Calculated properties

Task: estimate the DFT (r2SCAN) result for a (113) slab of TaV3Ru6 [P21/m].
Answer: surface formation energy 2.6 J/m2

Q: What does r2SCAN+rVV10 give for a (310) slab of Sc4C3 [I-43d] (remark: may be polar)?
A: The surface formation energy is 2.2 J/m2.

Q: What does r2SCAN+rVV10 give for Ba2PbTiO6 [Fm-3m]?
A: The ρ is 7.43 g/cc, the ΔE vs. competing phases is 2 meV per atom and the energy of cohesion is 5.69 eV/atom.

Q: What does DFT (r2SCAN) give for LiCe2Os3 [C2/m]?
A: The incompressibility is 127 GPa.

Task: estimate the r2SCAN+rVV10 result for a (312) slab of Th4AgHg [I422].
Answer: surface formation energy 1.4 J/m2

Q: What does r2SCAN+rVV10 give for Pb7MoS24 [Pm] (remark: the magnetic order is undecided)?
A: The magnetization M is 0.1 μB/atom.

Task: estimate the hybrid DFT (HSE06) result for Zn2(NH2)F3 [P21].
Answer: ΔE_f -1.6 eV/atom

In experiments on ZnSnP2 (chalcopyrite, I-42d), the density is 4.53 g/cm³ (from lattice constants).
Task: estimate the DFT (r2SCAN) result for ZnSnP2 [P-4m2].
Answer: ρ 4.53 g/cc, ΔE vs. competing phases -24 meV per atom and energy of cohesion 3.14 eV/atom

Task: estimate the DFT (r2SCAN) result for the H interstitial (H(i)) in Yb6Cu22Zn [Immm].
Answer: H binding energy (one added atom) 1.10 eV, excess volume of the cell with one added H atom over the pristine cell -3.1 Å³ and difference in total cell magnetic moment (with minus without one interstitial H atom) 0.00 Bohr magnetons

Q: What does DFT (r2SCAN) give for the (33-1) surface of Ti3Ru6AlSi2 [C2/m]?
A: The surface formation energy is 2.6 J/m2.

Task: estimate the DFT (r2SCAN) result for Sr2ScW2N6 [I4/mmm].
Answer: incompressibility 165 GPa

Q: What does r2SCAN+D4 give for ThTe2 [P-3m1]?
A: The ΔE_f is -1.4 eV/atom.

Task: estimate the DFT (r2SCAN) result for FeCo8 [I4/mmm].
Answer: ΔE_f 0.0 eV/atom

Task: estimate the HSE06, as a correction to r2SCAN+rVV10 result for a (21-1) slab of YBi2ScO8 [P2/c].
Answer: HSE06 ionisation potential (IP) 8.38 eV and EA (HSE06, most stable surface) 5.83 eV

Q: What does r2SCANh give for Tl2Cu7Mg16Al7Se32 [Amm2]?
A: The magnetization M is 0.0 μB/atom.

Q: What does DFT (r2SCAN) give for a (103) slab of La3CAs [Pnma]?
A: The work function φ is 2.8 eV.